AgAlSiS₄ (I-4, No. 82), (001) in-plane biaxial strain of +1%, no out-of-plane cell relaxation by N12 -> static k value 7.5
InCu₂Sb (R-3m, No. 166) by r2SCAN meta-GGA -> V/N 19.3 Å³ per atom
Ba₃PCl₃ (Pm-3m, No. 221) by r2SCAN meta-GGA -> B_0 31 GPa
SrMg₂H₆ (P-31m, No. 162), -1.5% (11-20) biaxial strain by HISS -> V/N 12.7 Å³ per atom
CdHgZn₂S₄ (Cm, No. 8) by SevenNet-0 (machine-learned potential) -> V/N 23.3 Å³ per atom
PbGe₂Te₃ (Cm, No. 8) by r2SCAN meta-GGA (remark: doubtful) -> average ε_∞ 22.33, direction-averaged n(0) 4.726
ordered In₀.₅Al₀.₅P (P3m1, No. 156), -2.25% axial strain in the [0001] direction by GFN1-xTB (tight binding) -> V/N 23.5 Å³ per atom
GeVTe₃ (R-3, No. 148), same cell size and shape as GeCrTe₃ by rVV10 -> frequency of the lowest Γ-point optical mode (negative values denote imaginary frequencies) -140.5 cm^-1